Computed values

1. BiSbS$_{3}$ (Cm): HSE06@PBE calculated smallest direct gap 1.240 eV